Crystal; Symmetry; Case; Theory; Volume [Å³/atom]
NbCo; Pnma; -; HSE06 hybrid DFT; 14
Ga2InPAs2; No. 156; -; PET-OMAD-S (machine-learned potential); 24
CsRbOsCl4Br2; No. 119; -; r2SCAN meta-GGA; 31
half-Heusler TbNiBi; -; -; DFT (PBEsol); 22
LiBi2NbO6; No. 146; R3 configuration, 50% heteroatomic pairs; DFT (PBEsol); 13
LaInCuTeSe2; No. 6; -; r2SCAN meta-GGA; 29
In2GeTe4; No. 119; -; r2SCAN meta-GGA; 31
Cs2PdIClBr2; Pm; -; r²SCAN+rVV10; 41